Calculated properties

* O vacancy decorated with 2 F atoms in the interfacial region of amorphous HfO₂ on monolayer MoS₂, 1.1 Å from interface 1 on the amorphous HfO₂ side: HSE06+D3(BJ) (remark: one site in one model; shallow levels aren't counted) thermodynamically stable charge state over the entire 1L-MoS₂ band gap 0.00 e
* sapphire (Al₂O₃), native Al interstitial, charge +1, C3 symmetry, atom: the defect's Al, with 6 O and 2 Al as neighbours: PBEsol at r2SCAN's lattice Einstein wavenumber ν̃_E in the stiffest direction with the remaining atoms held fixed 581 cm-1
* monoclinic (P21/c) Hf0.25Zr0.75O2 with La on 6.25% of the cation sites and compensating vacancies on 1.56% of the O sites, stress-free, one quasi-random Zr23Hf7La2O63 cell: r2SCAN+rVV10 (remark: not checked against measurements) bulk modulus (Voigt–Reuss–Hill average) 155 GPa, Hill average of the shear modulus, μ_H 89 GPa
* Q³ α-cristobalite SiO₂(101) surface (4.9 SiOH nm⁻²), band of the Si-O stretch of OH bonded to Si (mixed with the motion of the slab's own bonds; 4 modes per cell) at the reacting site after the step O-H* + SiMe3Cl → O-SiMe2Cl* + CH4, 1.6 nm² supercell: r2SCAN+rVV10 (remark: such values missed their lab check in r2SCAN+rVV10; the product may have lower forms) lower end of the band's harmonic frequency range 951 cm-1, upper end of the band's harmonic frequency range 979 cm-1, harmonic wavenumber for polarization perpendicular to the surface 976 cm-1, IR frequency in the harmonic approximation, with the E-field along the surface 969 cm-1
* amorphous In-Ga mixed oxide with a molar In-to-Ga ratio of 1:2, O atom (bonded to 3 Ga; to 1 In and 3 Ga without the defect; 2.50 Å from the defect) at an O vacancy holding one H (charge -1; as H on metal; the missing O was bonded to 3 Ga; nearest metals Ga at 1.9 Å, Ga at 2.1 Å, Ga at 2.4 Å, Ga at 2.7 Å and Ga at 3.4 Å): HSE06 on r2SCAN geometries (remark: such values missed their lab check; a learned potential made the glass; it may ionize in a larger cell; metals trap two of the electrons, and in HSE06 such forms are almost never as stable as charge +1) NQCC C_Q for ¹⁷O -4.10 MHz
* S-segregated Ru(0001)/wz-AlN(000-1) coincidence interface, N-terminated, 1 solute per 0.76 nm², 4:3 surface unit cell match, twist angle 30°, AlN strain 0.5% and 0.5%: r2SCAN (remark: this method missed its lab check; an idealized interface, with no sites tried inside the AlN) Δ(2γ_int) per solute atom in the Rice-Wang model, solute on the Ru fracture surface (negative = embrittling) -2.41 eV, ΔW_sep (solute on the Ru fracture surface) -0.51 J/m2
* GeSe₂ in the amorphous state, reaction Se-Se + H2 → Se-H + H-Se of one molecule with one Se-Se bond, search over bonds of this kind, lowest result: PBE0-D3(BJ) on r2SCAN+rVV10 geometries (remark: barely checked against measurements; a learned potential made the glass; probably about 0.2 eV too low, to judge by coupled cluster on molecules; a higher saddle may lie on the way) E(TS) − E(free molecule) − E(empty glass) 1.12 eV
* BN in F-43m, Cr on B's site, charge 0, spin 3/2, about C2v symmetry, nucleus: N with 4 B at 1.53 to 1.57 Å, 3.99 Å from the atom with the most spin, mean of 2 alike: HSE06 p contribution to the site's PAW-sphere spin magnetisation 0.006 electrons